DFT results

compound	symmetry	case	method	remark	κ_lat(200 K) [W/mK]	κ_lat(400 K) [W/mK]	κ_lat(600 K) [W/mK]
zinc-blende BN	-	H_N, charge q = 0, with off-site relaxation of H, n_def = 1×10²⁰ cm⁻³	r²SCAN + T-matrix and Boltzmann transport	this method missed its lab check	459	242	209
bixbyite In2O3	Ia-3	Er on In's site, C2-symmetric In site, charge +2, no free-carrier scattering, 1e20 defects/cm³	HSE06 (partly with r²SCAN force constants) + T-matrix and Boltzmann transport	the same calculation in r2SCAN missed its lab check on dopants that give free carriers; the defect's scattering is probably a little low	16.7	8.13	5.69
baddeleyite-type HfO2	-	Au_Hf, defect charge -3, off-center Au resembling an interstitial next to a vacancy, scattering by free carriers excluded, 1e20 defects per cm³, mean over crystal directions	PBEsol (partly with r²SCAN force constants) + T-matrix and Boltzmann transport	the same calculation in r2SCAN missed its lab check on dopants that give free carriers; the defect's scattering is probably a little low; the host's anharmonic force constants fit less well than usual	10.6	6.49	4.87
β-SiC	-	Cr_C, charge state +2, 2 unpaired electrons, off-site Cr resembling a vacancy-interstitial pair, free-carrier scattering neglected, defect concentration 1 × 10²⁰ cm⁻³	r²SCAN + T-matrix and Boltzmann transport	this method missed its lab check on dopants that give free carriers; the defect's scattering is probably a little low; leaves out scattering by the defect's spin or reorientation; may not be converged in the phonon mesh; rough, as a distortion around the defect is nearly unstable; the force constants are rough	180	119	92.2
c-Si	-	W_Si, q = -1, 1 unpaired spin, defect density 1e20 cm⁻³, without phonon-carrier scattering	HSE06 (partly with r²SCAN force constants) + T-matrix and Boltzmann transport	the same calculation in r2SCAN missed its lab check on dopants that give free carriers; leaves out scattering by the defect's spin or reorientation; from a small supercell, whose images affect the defect strongly; the force constants are rough	74.7	47.2	35.5
wurtzite GaN	-	Mn_Ga, defect conc. 1E20/cm3, q = +2, 2 unpaired e⁻, directional avg., excl. free-carrier scattering	PBEsol (partly with r²SCAN force constants) + T-matrix and Boltzmann transport	the same calculation in r2SCAN missed its lab check on dopants that give free carriers; the defect's scattering is probably a little low; leaves out scattering by the defect's spin or reorientation; the change in the bonds probably reaches beyond the atoms calculated; from a small supercell, whose images affect the defect strongly	239	108	71.9
zinc-blende Ge0.5Si0.5	-	Cd_Si, ordered model, q = -2, n_def = 1×10²⁰ cm⁻³, without phonon-carrier scattering	HSE06 (partly with r²SCAN force constants) + T-matrix and Boltzmann transport	the same calculation in r2SCAN missed its lab check on dopants that give free carriers; the real, disordered material conducts heat much less well	59.1	35.0	26.6
ZnInGaO4	R3m, no. 160	Gd_Zn, ordered approximant, 1e20 defects/cc, each with charge +1, excl. free-carrier scattering, directional avg.	HSE06 (partly with r²SCAN force constants) + T-matrix and Boltzmann transport	the same calculation in r2SCAN missed its lab check on dopants that give free carriers; the defect's scattering is probably a little low; the real, disordered material conducts heat much less well	26.1	12.8	8.67
diamond (C)	-	Re_C, q = +1, S = 2/2, without phonon–carrier scattering, n_def = 1×10²⁰ cm⁻³	r²SCAN + T-matrix and Boltzmann transport	this method missed its lab check on dopants that give free carriers; leaves out scattering by the defect's spin or reorientation	444	400	375
wurtzite ZnO	-	Cu_Zn, defect conc. 1E20/cm3, q = +1, 2 unpaired e⁻, directional avg., excl. free-carrier scattering	HSE06 (partly with r²SCAN force constants) + T-matrix and Boltzmann transport	the same calculation in r2SCAN missed its lab check on dopants that give free carriers; the defect's scattering is probably a little low; leaves out scattering by the defect's spin or reorientation; the change in the bonds probably reaches beyond the atoms calculated; from a small supercell, whose images affect the defect strongly	52.7	27.3	18.0
β-Ga2O3	C2/m, no. 12	Pb_Ga, octahedral Ga site, +1 charge state, free-carrier scattering neglected, defect concentration 1×10²⁰ cm⁻³, directionally averaged	HSE06 (partly with r²SCAN force constants) + T-matrix and Boltzmann transport	the same calculation in r2SCAN missed its lab check on dopants that give free carriers; the defect's scattering is probably a little low	19.0	9.65	6.65